First-principles data

Q: What does PBE give for ScInGaN3 (P3m1)?
A: The average electron effective mass is 0.16 m0.

Task: estimate the PBE result for ordered Mg0.5Zn0.5O (R3m) (+3% (0001) biaxial strain) (remark: without LO-TO splitting).
Answer: maximum zone-center phonon frequency (no LO-TO splitting) 511 cm⁻¹

Task: estimate the rSCAN result for HfRh3 (Pm-3m) (P = 20 GPa).
Answer: electronic DOS in a window of about ±0.2 eV centered on the Fermi energy 0.714 states/eV per atom and average vF 5.131 10⁵ m/s

Task: estimate the HSE06@PBE result for Zn2As3I (C2/c).
Answer: computed minimum direct band gap 1.901 eV

Q: What does PBEsol give for LaSc2AlO6 (Pmn2_1)?
A: The E_f is -3.31 eV atom⁻¹.

Task: estimate the PBE+D4+SOC result for CsBr (F-43m) (remark: doubtful: it includes the strain energy of another functional's geometry).
Answer: E_f -1.83 eV atom⁻¹
In experiments on CsBr (Pm-3m), the formation enthalpy is -97.5 kcal/mol, or -2.11 eV/atom (single crystal, 298 K).

Q: What does MACE-MPA-0 (machine-learned potential) give for SnHfSi2O8 (Cm)?
A: The highest Gamma-point phonon wavenumber of the calculated cell is 880.9 cm⁻¹ and the total energy with respect to the Pm configuration with 22% unlike-atom pairs is -13.82 meV per atom.

Task: estimate the LAK result for In2GaAl2Sb5 (Imm2).
Answer: computed band-gap energy 0.71 eV

Q: What does PBE+U give for Eu6Pt13Ga4 (Im-3m)?
A: The maximum spin magnetic moment on a single atom is 6.690 μB.

Q: What does HSE06@PBE give for ZrSnHf2Si2O12 (C2) (-3% [010] uniaxial strain)?
A: The computed band-gap energy is 5.71 eV.

Task: estimate the HSEsol result for LiBiTiSnO6 (R3) ([11-20] axis strained by +2.25%, remaining dimensions unchanged).
Answer: computed minimum direct band gap 3.546 eV

Q: What does SevenNet-l3i5 (machine-learned potential) give for Ta2Nb2CN3 (P-6m2)?
A: The B0 is 322 GPa.

Q: What does PBEsol give for RuCo2Ni2Si10 (I4mm) (at 12 GPa)?
A: The cell volume per atom is 12.4 A^3/atom.

Q: What does PBE+D3(BJ) give for CaTiO2Cl2 (Pmm2)?
A: The computed band-gap energy is 1.50 eV.

Task: estimate the rSCAN result for LiLaAg2 (P4/mmm).
Answer: electronic DOS in a window of about ±0.2 eV centered on the Fermi energy 0.644 states/eV per atom and average vF 5.304 10⁵ m/s

Task: estimate the PBE result for In4Al4NP7 (Cm) (with the lattice vectors of Ga4Al4NP7) (remark: doubtful: the gap is so narrow that the bands may be crossed or inverted).
Answer: computed minimum direct band gap 0.105 eV